Calculated properties

CdSn₂I₆ (C2/m), -1% uniaxial strain along [100]; r2SCAN+rVV10; longest distance from Cd to its first shell of neighbours 3.036 Å; mean transverse strain 0.331 %
Cd₃ZnSe₃Te (Pm), -1.6% biaxial strain in the (010) plane; DFT-HSE06; longest distance from Cd to its first shell of neighbours 2.811 Å; strain normal to the (010) plane 1.647 %
Cd₃In₃P₃Se₂S (Cm), at 1.5 GPa; DFT-HSE06; longest distance from Cd to its first shell of neighbours 2.649 Å; change in volume -2.317 %
Pt₆CdAg₃ (Pm), +1.5% biaxial strain in the (010) plane; DFT-r2SCAN; longest distance from Cd to its first shell of neighbours 2.923 Å; strain normal to the (010) plane -1.195 %
MgHgZnCdTe4 (Cm), -3% biaxial strain in the (010) plane; DFT-HSE06; longest distance from Cd to its first shell of neighbours 2.804 Å; strain normal to the (010) plane 3.094 %
gamma-H₂CdO₂, +2% biaxial strain in the (001) plane; DFT-r2SCAN; longest distance from Cd to its first shell of neighbours 2.430 Å; strain normal to the (001) plane -2.546 %
Cd₂MnI₅Cl (Cm), +1.5% uniaxial strain along [100]; r2SCAN+rVV10; longest distance from Cd to its first shell of neighbours 3.015 Å; mean transverse strain -0.457 %
CdZnSeTe (Pmm2), +2% biaxial strain in the (001) plane; DFT-r2SCAN; longest distance from Cd to its first shell of neighbours 2.809 Å; strain normal to the (001) plane -2.570 %
MgCd4S2Se3 (Imm2); DFT-r2SCAN; longest distance from Cd to its first shell of neighbours 2.646 Å
Ti10CdIn (C2/m), -2% uniaxial strain along [100]; DFT-r2SCAN; longest distance from Cd to its first shell of neighbours 2.988 Å; mean transverse strain 0.832 %
PbCdSn₂Se₄ (P2/m), -0.8% biaxial strain in the (001) plane; DFT-r2SCAN; longest distance from Cd to its first shell of neighbours 2.917 Å; strain normal to the (001) plane 0.851 %
Pb₂CdS₃ (Immm); DFT-r2SCAN; longest distance from Cd to its first shell of neighbours 2.948 Å
MgCd₂Zn₂S₅ (Imm2), +1% biaxial strain in the (001) plane; DFT-HSE06; longest distance from Cd to its first shell of neighbours 2.537 Å; strain normal to the (001) plane -1.309 %
CdHgZn₂Se₄ (Cm), +1% uniaxial strain along [100]; DFT-HSE06; longest distance from Cd to its first shell of neighbours 2.649 Å; mean transverse strain -0.322 %
MgCdSn2P2As2 (P1), +1.5% uniaxial strain along [100]; DFT-HSE06; longest distance from Cd to its first shell of neighbours 2.677 Å; mean transverse strain -0.528 %
Cd₃HgSn₄S₄ (Cm), -1% uniaxial strain along [001]; DFT-PBEsol; longest distance from Cd to its first shell of neighbours 3.440 Å; mean transverse strain 0.363 %
CdBe4S2Se3 (Imm2); DFT-r2SCAN; longest distance from Cd to its first shell of neighbours 2.602 Å
Cd₂Hg₃STe₄ (Cm), -0.8% uniaxial strain along [010]; DFT-r2SCAN; longest distance from Cd to its first shell of neighbours 2.860 Å; mean transverse strain 0.273 %
CdSn₃O₄ (Amm2), +2% biaxial strain in the (001) plane; r2SCAN+D3(BJ); longest distance from Cd to its first shell of neighbours 2.269 Å; strain normal to the (001) plane -0.919 %
CsAuCdSe2 (Cmme), +1.5% biaxial strain in the (001) plane; DFT-r2SCAN; longest distance from Cd to its first shell of neighbours 2.711 Å; strain normal to the (001) plane -1.529 %
Cu2CdSiSSe3 (Cm), -0.8% uniaxial strain along [100]; DFT-HSE06; longest distance from Cd to its first shell of neighbours 2.660 Å; mean transverse strain 0.255 %
ZnCdSn₂P₃As (P1), +1% biaxial strain in the (001) plane; DFT-HSE06; longest distance from Cd to its first shell of neighbours 2.648 Å; strain normal to the (001) plane -1.032 %
Rb₂PbCd₂Se₄ (C2/m), +2% uniaxial strain along [010]; DFT-r2SCAN; longest distance from Cd to its first shell of neighbours 2.791 Å; mean transverse strain -0.570 %
Cd2Si2PSbAs2 (C2), -1% uniaxial strain along [010]; DFT-HSE06; longest distance from Cd to its first shell of neighbours 2.789 Å; mean transverse strain 0.346 %